Simulation summary

With DD-r2SCAN, we obtain for B on C's site next to interstitial H in 3C-SiC (F-43m) (in its lowest form at each charge) (remark: not checked against measurements) a (+/0) defect level above the top of the valence band of 0.17 eV, a pressure coefficient of the energy separation from the VBM up to the (+1/0) level of 1 meV/GPa and a pressure coefficient of the (+1/0) transition level relative to the conduction band, as depth below the CBM of -3 meV/GPa. With HSE06-D3(BJ)//r2SCAN+rVV10, we obtain for the reaction Zn(acac)* + F* → Zn vacancy + ZnF(acac)(g) at a top Zn atom (originally bonded to 4 F and 1 O) on fluorinated (10-10) facet of wurtzite-phase ZnO carrying 11.9 F per square nanometre (1.34 nm^2 surface supercell) (remark: not checked against measurements; the surface is metastable, as it has a lower form) an energy to desorb the etch product of 2.66 eV. Calculations on vanadium occupying one W lattice site in 2H-WS₂ (free-standing monolayer, εxx = εyy = +2%) with r2SCAN+rVV10 (remark: not checked against measurements) yield a neutral formation energy with elemental references body-centred cubic vanadium and tungsten of -0.19 eV. Calculations on the gas-phase reaction TaHF⁻ → TaF + H⁻ with ωB97M-V//ωB97X-D3(BJ) (remark: not checked against measurements) yield a 0 K dissociation energy of 3.09 eV. Calculations on In on Y's site in YAG (Y3Al5O12) (Ia-3d) with DD-RSH-CAM (remark: a charge may not be stable) yield a ZPL energy for electron capture by the +1 charge state of 6.33 eV, a dFC (electron capture, initial charge state +1) of 1.65 eV, an average vibrational quantum for electron capture by a centre of charge +1 of 68 meV, a lower bound on the HR factor for electron capture at charge +1 of 24.5, a classical activation energy for non-radiative electron capture by a centre of charge +1 of 3.31 eV and a luminescence peak if a centre of charge +1 captures an electron radiatively of 4.68 eV. With r2SCAN+rVV10, we obtain for the reaction SiH3(NiPr2) → SiH3* + NiPr2* (dissociative adsorption) on bare β-Si3N4(0001) (1.50 nm² cell) (remark: not checked against measurements) a reaction energy (from the separated reactants to the product, at the best site found) of -3.60 eV. With transition-state theory on r2SCAN+rVV10, we obtain for dichlorobis(cyclopentadienyl)hafnium adsorbed on OH-terminated a-MoO₃ (4.1 OH/nm²) as a model for molybdenum native oxide (surface cell area 1.46 nm², p = 10 Pa) (remark: not checked against measurements; one patch of a glass that a learned potential made) a log₁₀ of the equilibrium fractional surface coverage of the undissociated molecule at 250 °C, reactions excluded of -5.3. With HISS, we obtain for Si dangling bond with two N and one O back bonds near the Si(001)/Si₂N₂O interface (3.5 Å into the amorphous Si2N2O from interface 1, total charge 0, reaction: Si• + HCl → Si-Cl + H) (remark: one path at one site in one model; an end point may not be fully relaxed; more than one step, with one saddle converged; the path dips below its start; not checked against measurements) a forward reaction barrier of 0.27 eV. Calculations on wurtzite GaN alloyed with Lu at 8.33% of the cation sites ((0001) film, +3% epitaxial strain, one Ga₄₄Lu₄N₄₈ SQS supercell) with GGA-PBEsol (remark: not checked against measurements) yield a static dielectric constant perpendicular to c at fixed strain of 11.47 and a c-axis static dielectric constant, strain-clamped of 12.68. With optB88-vdW//rev-vdW-DF2, we obtain for splitting of chemisorbed SiH₂Br₂ into adsorbed SiHBr₂ and a hydrogen adatom on Si-terminated WSi₂(112) with the tetragonal structure (remark: the same calculation in rev-vdW-DF2 missed its lab check) a reaction barrier measured from the adsorbed reactant of 0.62 eV and an ETS − E(gas-phase reactant) of 0.08 eV. Calculations on tetragonal (P42/nmc) ZrO2 with Sr on 3.12% of the cation sites and compensating vacancies on 1.56% of the O sites (clamped to the polar phase's (111) plane at -1% biaxial strain, in its own lowest orientation, one quasi-random Zr31SrO63 cell) with r2SCAN+rVV10 (remark: this method missed its lab check; functionals disagree widely) yield a ⟨ε^S⟩, static relative permittivity of 64.3, an out-of-plane static permittivity at fixed strain, fourfold axis about 55° from the film normal of 95.2, a smallest eigenvalue of the static εr tensor at zero strain change of 22.1, an intermediate principal value of the clamped static dielectric tensor of 46.9 and a largest principal static relative permittivity ε^S of 123.8. With r²SCAN, we obtain for an O atom (bonded to 3 In; 3.13 Å from the defect) at an O vacancy holding one H (charge +1; as H on metal; the missing O was bonded to 1 In and 2 Ga; nearest metals In at 1.9 Å, Ga at 2.4 Å, Ga at 2.7 Å, Zn at 3.2 Å and Zn at 3.3 Å) in amorphous In-Ga-Zn-O (In:Ga:Zn = 2:1:1) (remark: not checked against measurements; a learned potential made the glass; without the cell's charged background, about 0.2 eV higher per unit of positive charge; with the core hole its sign may differ) an initial-state chemical shift of the O 1s binding energy from its mean in the defect-free film of -0.43 eV and an O 1s BE shift (initial state only, same atom, defective minus pristine) of -0.10 eV. Calculations on the reaction ZnEt2 → C4H9Zn* + H* (by C-H scission; ZnEt2 = diethylzinc) at a full inhibitor layer of aniline (bound by aniline → C6H6N* + ½ H2; 2.6 per nm²) on bare Mo(110) surface (simulation cell cross-section 1.54 nm²) with rev-vdW-DF2//r2SCAN+rVV10 (remark: not checked against measurements; its electronic state is in doubt; the inhibitors move aside, over an unknown barrier) yield an energy barrier with respect to the adsorbed state of 2.11 eV. Calculations on the reaction In(CH3)2* → InCH3* + CH3* (decomposition of an adsorbed fragment; the group's CH3 moves to a surface Si atom that is three or more bonds from its site, and its In atom bonds to a surface Si atom that is two bonds from its site) at the two atoms of one dimer (Si-In(CH3)2 and Si-CH3) on otherwise clean silicon (001)-(2×1) surface (periodic surface cell, 2.36 nm²) with r2SCAN+rVV10 (remark: the path was followed in a higher electronic state; the surface rearranged as it relaxed) yield a r(C-Si), bond formed, in the product geometry of 1.88 Å and a r(In-Si), bond formed, in the product geometry of 2.66 Å. Calculations on the vacancy-mediated Sc self-diffusion jump in ScAl₂ (Fd-3m, #227) (jump vector (0.25, 0.25, 0.25) in fractional coordinates, jump length 3.27 Å) with RPBE + a wind-force scattering model (remark: the same calculation in r2SCAN missed its lab check; its sign is often wrong in transition metals) yield a wind effective charge–resistivity product K for current along the hop direction (negative if the atom is pushed with the electrons) of -308 μΩ cm. Calculations on La,Y-codoped t-ZrO₂ (P42/nmc) with 3.12% La and 3.12% Y on the cation sublattice and 1.56% of O sites vacant for charge compensation (stress-free, Zr₃₀LaYO₆₃ SQS supercell, one configuration) with r2SCAN+rVV10 yield an ECN of O of 3.4 and an average bond length of O of 2.161 Å.